With GGA-PBEsol, we obtain for Pb3ZrTi2O9 in Pmm2, No. 25 (-4.5% (010) biaxial strain, out-of-plane dimension fixed) a mean nearest-neighbour (NN) spacing of 2.011 angstrom, a d_min(Zr–first shell) of 1.926 angstrom and a longest Zr bond length in the first coordination shell of 2.153 angstrom.